| Compound | Symmetry | System | Functional | Remark | Result |
|---|---|---|---|---|---|
| Mg3Pd2AuGa3 | #189 | - | LAK | doubtful: it includes the strain energy of another functional's geometry | heat of formation -0.4 eV atom⁻¹ |
| SrCa2F6 | P-31m | -0.8% biaxial strain in the (0001) plane | HSE06 | - | atomic volume 17 A^3/atom |